Simulation summary

[AM05] MoSn2 (P6222): calculated HOMO-LUMO energy gap ΔEHL = 0.196 eV